## ScAl7N8 (Cm), Co on Al's site, an ordered alloy, on the 2a site with 4 N neighbours at a mean 1.91 Å
DFT (r2SCAN) results
QTAIM charge of the Co atom with the defect in the +1 charge state: 1.44 e
QTAIM charge of the Co atom with the defect in the 0 charge state: 1.32 e
QTAIM charge of the Co atom with the defect in the -1 charge state: 1.07 e
QTAIM charge of the Co atom with the defect in the -2 charge state: 0.63 e

## monoclinic zirconia, Co$_\text{i}$
DFT (r2SCAN) results
remark: this charge state isn't settled
QTAIM charge of the Co atom with the defect in the +1 charge state: 0.82 e

## GaAl7N8 (Cm), interstitial Co, an ordered alloy
DFT (r2SCAN) results
remark: this charge state isn't settled
QTAIM charge of the Co atom with the defect in the +2 charge state: 0.66 e

## bare (100) facet of CoO, top Co atom (originally bonded to 5 O) carrying 2 acac (the surface has 2 H on its O atoms), simulation cell with a 1.42 nm² cross-section parallel to the surface
r2SCAN+rVV10 results
Bader atomic charge of Co: 1.34 e
sum of the Bader charges of the ligands: -1.53 e
Δz(Co), outward positive: 1.17 angstrom
shortest bond length between the Co atom and the surface: 1.95 angstrom
remaining surface coordination of the Co atom, ligands excluded: 2

## Co(0001) with an adatom, added Co atom (originally bonded to 3 Co) carrying 2 Cl and 1 PMe3, 1.31 nm² cell
r2SCAN+rVV10 results
remark: a state may be metastable
Bader atomic charge of Co: 0.43 e
sum of the Bader charges of the ligands: -1.02 e
Δz(Co), outward positive: 0.13 angstrom
shortest bond length between the Co atom and the surface: 2.27 angstrom
remaining surface coordination of the Co atom, ligands excluded: 3

## CoCl2(10-14), top Co atom (originally bonded to 5 Cl) carrying 2 I (the surface has 2 Cl fewer), 1.49 nm² cell
r2SCAN+rVV10 results
Bader atomic charge of Co: 1.04 e
sum of the Bader charges of the ligands: -0.79 e
Δz(Co), outward positive: 0.07 angstrom
shortest bond length between the Co atom and the surface: 2.31 angstrom
remaining surface coordination of the Co atom, ligands excluded: 2